Ag impurity at the bcc-Mo Σ13(510)[001] STGB, one solute atom per 0.76 nm²
functional: RPBE
remark: only its sign in r2SCAN was checked against measurements
ΔW_sep per solute atom (Rice-Wang), solute at the most stable site of either fracture surface, negative for embrittlement: -1.49 eV

Si substituting for Al at the coincidence interface of Al3Sc(111) with two sheets of graphene, one solute atom per 0.87 nm², matched at 3:16 surface cells, rotated by 30°, graphene strained by 1.8% and 1.8%
functional: RPBE+D4
remark: the same calculation in r2SCAN missed its lab check; an idealized interface, with no sites tried inside the graphene
Rice-Wang ΔW_sep per solute, solute retained on the cleaved Al3Sc surface (< 0 embrittling): -0.01 eV

interstitial H at the coincidence interface of B20 CoSi(001) with two sheets of graphene, one solute atom per 0.77 nm², matched at 4:15 surface cells, rotated by 15°, graphene strained by 0.8% and -3%
functional: rev-vdW-DF2
remark: the same calculation in r2SCAN missed its lab check; an idealized interface, with no sites tried inside the graphene; the interface was relaxed in a higher electronic state
Rice-Wang strengthening energy per solute atom (negative if embrittling) with the solute on the graphene fracture surface: 1.56 eV

Ti substituting for Ru at the Σ5 (310)[001] symmetric tilt grain boundary in RuAl with the CsCl structure, one solute atom per 0.84 nm²
functional: DFT-PBEsol
remark: not checked against measurements
ΔW_sep per solute atom (Rice-Wang), solute at the most stable site of either fracture surface, negative for embrittlement: -0.63 eV

N interstitial at the coincidence-lattice interface between C54 TiSi2(001) and Ti-terminated TiN(111), one solute atom per 1.38 nm², matched at 7:19 surface cells, rotated by 4.2°, TiN strained by -3.1% and -3.6%, with a the shortest axis and c the longest
functional: DFT-r2SCAN
remark: this method missed its lab check; an idealized interface, with no sites tried inside the TiN; may not be fully relaxed; the host has moments that may be an artifact; the interface was relaxed in a higher electronic state; the conductor would break within itself first
Rice-Wang ΔW_sep per solute, solute retained on the cleaved TiSi2 surface (< 0 embrittling): -0.09 eV
change in work of separation per unit area, solute on the TiSi2 fracture surface: -0.01 J/m²

Al-site Si at the [001] symmetric tilt Σ5 (310) boundary in the L1₂ intermetallic Al3Sc, one solute atom per 1.06 nm²
functional: DFT-r2SCAN
remark: not checked against measurements
Rice-Wang change in work of separation per solute atom, solute left in its as-cleaved position (negative if embrittling): -0.25 eV
change in work of separation per area, solute retained at the site exposed by cleavage: -0.04 J/m²
energy to transfer the solute from a substitutional site in bulk Al3Sc to the free-surface site where cleavage leaves it: -0.81 eV

Si at the coincidence interface of Ru(0001) with Si-terminated 3C-SiC(111), one solute atom per 0.76 nm², matched at 4:3 surface cells, rotated by 30°, SiC strained by 1.4% and 1.4%
functional: DFT-r2SCAN
remark: this method missed its lab check; an idealized interface, with no sites tried inside the SiC
free-surface minus interface segregation energy per solute atom (Rice-Wang, negative = embrittling), with the solute on the Ru fracture surface: -0.61 eV
ΔW_sep per unit area, solute staying with the Ru slab on separation: -0.13 J/m²

Cu substituting for Co at the coincidence interface of Si-terminated CoSi2(111) with Ti(0001), one solute atom per 0.86 nm², matched at 7:12 surface cells, rotated by 10.9°, Ti strained by -2.2% and -2.2%
functional: DFT-PBEsol
remark: the same calculation in r2SCAN missed its lab check; an idealized interface, with no sites tried inside the Ti; the partner has distorted; the fracture surfaces are metastable; the interface was relaxed in a higher electronic state; the conductor would break within itself first
Rice-Wang ΔW_sep per solute, solute retained on the cleaved CoSi2 surface (< 0 embrittling): -0.46 eV

Cl substituting for Al at the coincidence interface of Al-terminated θ-CuAl2(001) with TiN(001), one solute atom per 0.72 nm², matched at 1:4 surface cells, rotated by 0°, TiN strained by 0.3% and 0.3%
functional: RPBE
remark: the same calculation in r2SCAN missed its lab check; an idealized interface, with no sites tried inside the TiN
Rice-Wang ΔW_sep per solute, solute retained on the cleaved TiN surface (< 0 embrittling): -1.97 eV

S substituting for Al at the coincidence interface of NiAl(110) with Si-terminated 3C-SiC(111), one solute atom per 1.16 nm², matched at 10:14 surface cells, rotated by 10.9°, SiC strained by 1.4% and -0.6%
functional: RPBE
remark: the same calculation in r2SCAN missed its lab check; an idealized interface, with no sites tried inside the SiC
Rice-Wang ΔW_sep per solute, solute retained on the cleaved NiAl surface (< 0 embrittling): -0.25 eV

interstitial O at the Σ5 (310)[001] symmetric tilt grain boundary in RhAl with the CsCl structure, one solute atom per 0.84 nm²
functional: RPBE
remark: not checked against measurements
ΔW_sep per solute atom (Rice-Wang), solute at the most stable site of either fracture surface, negative for embrittlement: -1.09 eV

interstitial N at the coincidence interface of tetragonal MoSi2(110) with bcc Ta(110), one solute atom per 1.06 nm², matched at 3:7 surface cells, rotated by 24.7°, Ta strained by 1.4% and -3.1%
functional: DFT-PBEsol
remark: the same calculation in r2SCAN missed its lab check; an idealized interface, with no sites tried inside the Ta; the conductor would break within itself first
Rice-Wang ΔW_sep per solute, solute retained on the cleaved MoSi2 surface (< 0 embrittling): 0.91 eV

tungsten at the coincidence-lattice interface between Ru(0001) and the N-terminated (000-1) face of wurtzite-structure AlN, one solute atom per 0.76 nm², matched at 4:3 surface cells, rotated by 30°, AlN strained by 0.5% and 0.5%
functional: DFT-r2SCAN
remark: this method missed its lab check; an idealized interface, with no sites tried inside the AlN
free-surface minus interface segregation energy per solute atom (Rice-Wang, negative = embrittling), with the solute on the Ru fracture surface: 0.11 eV
ΔW_sep per unit area, solute staying with the Ru slab on separation: 0.02 J/m²

magnesium at the coincidence interface joining the (111) face of copper to the tantalum-terminated (0001) face of trigonal Ta2N, one solute atom per 0.72 nm², matched at 13:9 surface cells, rotated by 13.9°, Ta2N strained by -1.2% and -1.2%
functional: DFT-PBEsol
remark: the same calculation in r2SCAN missed its lab check; an idealized interface, with no sites tried inside the Ta2N; the conductor would break within itself first
Rice-Wang ΔW_sep per solute, solute retained on the cleaved Ta2N surface (< 0 embrittling): -0.37 eV

antimony substituted for silicon at the Σ11 (113)[1-10] symmetrical tilt grain boundary in fluorite-structured NiSi2, one solute atom per 0.72 nm²
functional: DFT-r2SCAN
remark: not checked against measurements
ΔW_sep per solute atom (Rice-Wang), solute at the most stable site of either fracture surface, negative for embrittlement: -1.18 eV
ΔW_sep per unit area with the solute on its preferred fracture surface, at the most stable site: -0.26 J/m²
E_seg^FS (substitutional in bulk NiSi2 → lowest-energy site on either fracture surface, negative = bound): -2.88 eV

interstitial F at the (101) TB in C54-type TiSi2, one solute atom per 0.80 nm², with a the shortest axis and c the longest
functional: DFT-r2SCAN
remark: not checked against measurements; the host has moments that may be an artifact
ΔW_sep per solute atom (Rice-Wang), solute at the most stable site of either fracture surface, negative for embrittlement: -4.18 eV
ΔW_sep per unit area with the solute on its preferred fracture surface, at the most stable site: -0.83 J/m²
free-surface segregation energy ΔE_seg^FS in TiSi2, relative to the solute on an interstitial bulk site, for the most stable site on either fracture surface (negative = segregation favored): -4.50 eV